Lu3Ni2TaO9 (Cc) by r2SCAN+U => magnetic moment per atom 0.00 μB per atom
Co2Br3Cl (P3m1) by r2SCAN+rVV10 => magnetic moment per atom 0.00 μB per atom
Nb2S9 (C2) by HSEsol => magnetic moment per atom 0.00 μB per atom
Rh3Te4 (Fd-3m) by GGA-PBE => magnetic moment per atom 0.00 μB per atom
Ti2Nb2S7 (P3m1) by r2SCAN meta-GGA (remark: the magnetic order is undecided) => magnetic moment per atom 0.30 μB per atom
HeSiO2 (Ima2) by PBE0 => magnetic moment per atom 0.00 μB per atom
Y2NiOs3 (P63/mmc) by r2SCAN meta-GGA => magnetic moment per atom 0.00 μB per atom
EuGa (Pm-3m) by GGA-PBE => magnetic moment per atom 0.00 μB per atom
Sr2CdUO6 (P21/c) by HSE06 hybrid DFT => magnetic moment per atom 0.00 μB per atom
YSc3Ge2 (P4/nmm) by r2SCAN meta-GGA => magnetic moment per atom 0.25 μB per atom
Zr2WCo3 (R-3m) by r2SCAN meta-GGA => magnetic moment per atom 0.00 μB per atom
ZnGa2GeN4 (I-42m) by r2SCANh => magnetic moment per atom 0.00 μB per atom